{"compound": "Zn3CdSSe2Te", "space_group": "Ima2", "method": "r2SCAN+rVV10", "remark": "doubtful: it includes the strain energy of another functional's geometry", "alloy formation enthalpy from the Amm2 parent compounds Cd4SSe2Te and Zn4SSe2Te [meV/atom]": 13.88}
{"compound": "Cd2SSe2TeZn2", "space_group": "Amm2", "method": "vdW-DF-C09", "remark": "doubtful: it includes the strain energy of another functional's geometry", "alloy formation enthalpy from the Amm2 parent compounds Cd4SSe2Te and Zn4SSe2Te [meV/atom]": 11.53}